DFT results

Crystal & Symmetry & Case & Theory & Remark & Result \\
\hline
β-Si$_{3}$N$_{4}$ & P6$_{3}$/m & complex formed by a substitutional carbon impurity at the nitrogen site and a substitutional carbon impurity at the silicon site, charge 0, spin 1/2, on the N site with 3 Si at a mean 1.73 Å, about Cs symmetry, nucleus: Si with 3 N at 1.73 to 1.75 Å and 1 C at 1.86 Å, 1.86 Å from the atom with the most spin & DD-PBE0 on HSE06 geometries & - & net spin on the atom (in its Voronoi cell) 0.016 electrons \\
amorphous InGaZnO_x (In/Ga/Zn molar ratio 2/1/2) & - & O atom (bonded to 2 In, 1 Ga and 1 Zn; 3.89 Å from the defect) at an O vacancy (charge 0; the missing O was bonded to 2 In and 2 Zn; nearest metals In at 2.0 Å, In at 2.2 Å, Zn at 2.6 Å, Zn at 3.1 Å and In at 3.7 Å) & r2SCAN & such values missed their lab check; a learned potential made the glass; it may ionize in a larger cell & quadrupole coupling C_Q of ¹⁷O 1.18 MHz; field-gradient asymmetry η 0.83 \\
single gas-phase pair of neutral Ge and Cs atoms & - & collision: head-on, energy: CM frame, electronic state: lowest found & scalar-relativistic ωB97M-V & not checked against measurements & distance of closest approach (at 1 eV) 2.309 Å; distance of closest approach (at 3 eV) 2.098 Å; distance of closest approach (at 10 eV) 1.804 Å; distance of closest approach (at 30 eV) 1.510 Å; distance of closest approach (at 100 eV) 1.182 Å; distance of closest approach (at 300 eV) 0.913 Å \\
amorphous SiO$_{2}$ with a surface F coverage of 4.1 nm⁻² & - & etch step (*O)SiF3 + CH3F(g) → *OCH3 + SiF4(g) (CH3F breaking the last Si-O back bond; once the site has reacted with 1 HF), Si site with initial Si-F bond lengths of 1.56, 1.57 and 1.57 Å and Si-O of 1.61 Å, cleavage of the 1.61 Å bond, 1.45 nm² surface cell & HSE06-D3(BJ)//r²SCAN+rVV10 with a ωB97M-V cluster correction & not checked against measurements; a better way to the gas may need less; one patch of a glass that a learned potential made; one site of one small amorphous model; the surface is metastable, as it has a lower form & desorption energy of the gaseous product 0.39 eV \\
the aqueous cleavage of the Ge-Si bond of GeH(GeH3)2-SiH3 (a cluster model of SiGe) by HF & - & 3 further explicit waters, etchant at 1 mol/L, direct path with no adduct & ωB97M-V/C-PCM//B3LYP-D4 & this method missed its lab check; ωB97M-V's barriers for Ge and SiGe are far above those from measured etch rates & Gibbs energy barrier at 25 °C (largest rise from the reactants or any minimum reached first) 224.0 kJ/mol; log10 of the Eyring rate per bond in s⁻¹ (25 °C, 1 mol/L of etchant) -26.4 \\
InP (F-43m) with Si on 6.25% of the P sites (1.2×10²¹ cm⁻³) & - & periodic array of neutral dopants, at the undoped r2SCAN+rVV10 lattice, no spin-orbit coupling & LAK on r²SCAN geometries & the same calculation in HSE06 missed its lab check; the mass is rough, as the band is strongly mixed & optical effective mass of the holes 0.561 m_e; unscreened plasma energy 1.74 eV \\
IrSi & Pnma & free-standing 0.55 nm thick (100) film, 6 atomic layers, both faces Si-terminated and cut 1.00 Å above the next Ir layer, 300 K, current along [001] & RPBE on rescaled r²SCAN geometries & not checked against measurements & ballistic conductance per width (Fermi level shifted by -0.2 eV) 6.15 G₀/nm; ballistic conductance per width (Fermi level shifted by -0.1 eV) 4.40 G₀/nm; ballistic conductance per width (Fermi level shifted by +0.1 eV) 3.56 G₀/nm; ballistic conductance per width (Fermi level shifted by +0.2 eV) 6.18 G₀/nm \\
wz-GaN:Ca,Nb with 4.17% Ca and 2.08% Nb as percentages of all cation sites & - & zero stress, one Ga$_{45}$Ca$_{2}$NbN$_{48}$ SQS supercell, best unconstrained minimum-energy path found for switching 48 f.u. & r²SCAN+rVV10 & not checked against measurements & switching barrier 110.0 meV per formula unit \\